Simulation summary

Task: estimate the rev-vdW-DF2 result for the reaction Ti(CH3CH(CH3)O)2* → Ti(CH3CH(CH3)O)* + CH3CH(CH3)O* on Si-terminated C49-TiSi2(021) (axes a < c < b) (remark: this method puts whole depositions too far uphill; the surface itself rearranges).
Answer: energy of reaction with all species adsorbed separately -0.22 eV

Q: What does r2SCAN+rVV10//rev-vdW-DF2 give for CH2C(C)O(a) → CHC(C)O(a) + H(a) on the Mo(111) facet (remark: not checked against measurements)?
A: The energy of reaction with all species adsorbed separately is -0.20 eV.

Q: What does RPBE//rev-vdW-DF2 give for the reaction Mo(N(CH3)2)(NH3)* → Mo(HN(CH3)2)(NH2)* on Mo/N-terminated β-Mo2N(001) (remark: this method puts whole depositions too far uphill)?
A: The energy of reaction with all species adsorbed separately is -0.32 eV.

Task: estimate the RPBE//rev-vdW-DF2 result for SiCl3CH3* → SiCl2CH3* + Cl* on the Si-terminated (10-11) surface of hexagonal MoSi2 (remark: not checked against measurements).
Answer: energy of reaction with all species adsorbed separately -0.28 eV

Q: What does r2SCAN+rVV10//rev-vdW-DF2 give for the reaction Ti(cyclo[CCHCHCHCH])(Cp)* → Ti(Cp)* + cyclo[CCHCHCHCH]* on Al-terminated Al3Ti(110) (remark: this method puts whole depositions too far uphill)?
A: The energy of reaction with all species adsorbed separately is 0.26 eV.

Task: estimate the optB88-vdW//r2SCAN+rVV10 result for the reaction Mo(NMe2)4 → Mo(NMe2)3* + NMe2* (Mo(NMe2)4 = tetrakis(dimethylamido)molybdenum) at a full inhibitor layer of butanethiol (bound by BuSH → C4H9* + S* + ½ H2; 2.7 per nm²) on W (110), bare (1.48 nm² periodic slab model) (remark: not checked against measurements; the inhibitors move aside, over an unknown barrier).
Answer: reaction energy from the separated reactants to the adsorbed products -0.91 eV

Q: What does r2SCAN+rVV10 give for the reaction O-H* + Ru(C6H6)(chd) → O-Ru(chd)(C6H6·H)* (Ru(C6H6)(chd) = (benzene)(1,3-cyclohexadiene)ruthenium) on amorphous SiO2 with 4.1 OH/nm² (1.45 nm² periodic slab model) (remark: not checked against measurements; one patch of a glass that a learned potential made; the slab has a lower form)?
A: The reaction energy from the separated reactants to the adsorbed products is -0.20 eV.

Task: estimate the rev-vdW-DF2 result for SiHN(CH3)2(ads) → N(CH3)2(ads) + SiH(ads) on Si-terminated t-WSi2(112) (remark: not checked against measurements; the surface itself rearranges).
Answer: energy of reaction with all species adsorbed separately -0.02 eV

Q: What does ωB97M-V//r2SCAN+rVV10 give for the reaction N-H* + AlMe3 → N-AlMe2* + CH4 (AlMe3 = trimethylaluminium) on amorphous Si3N4 with 4.3×10¹⁴ cm⁻² NH2 and 4.3×10¹⁴ cm⁻² NH (1.16 nm² periodic slab model) (remark: not checked against measurements; its edge-sharing tetrahedra may be unusually reactive; one patch of a glass that a learned potential made; the slab has a lower form)?
A: The reaction energy from the separated reactants to the adsorbed products is -1.68 eV, the reaction energy from the separated reactants to the separated products is -1.47 eV, the ΔEr for non-interacting reactants going to non-interacting products, with the surface annealed is -2.29 eV and the energy cost of desorbing the volatile by-product is 0.20 eV.

Q: What does r2SCAN+rVV10//rev-vdW-DF2 give for the reaction Al(CH3CH(CH2)CH3)(dmap)* → Al(CH3CH(CH2)CH3)* + dmap* on Al-terminated θ-CuAl2(001) (dmap: 1-dimethylamino-2-propoxide) (remark: this method puts whole depositions too far uphill)?
A: The energy of reaction with all species adsorbed separately is 0.03 eV.

Task: estimate the RPBE//rev-vdW-DF2 result for decomposition of adsorbed CCN to adsorbed CN and adsorbed atomic carbon on Si-terminated NbSi2(10-12) (remark: not checked against measurements; the surface itself rearranges).
Answer: energy of reaction with all species adsorbed separately 0.60 eV

Task: estimate the r2SCAN on r2SCAN+rVV10 geometries result for the reaction Si-N + NH3 → Si-NH2 + H-N of one molecule with one Si-N bond in a-SiOCN containing 11 at.% H (Si40O40N18C10H14 cell) (at one 1.75 Å bond picked for a low transition state and for a low product, with the attacked Si bonded to 2 O and 2 N, and the leaving N to 3 Si at angles of 125° and 126° to the bond) (remark: the same calculation in r2SCAN+rVV10 missed its lab check on reaction energies; the glass is a bond-switching model).
Answer: net reaction energy E_rxn (reference: molecule in vacuum and empty glass matrix, negative values favorable) -0.83 eV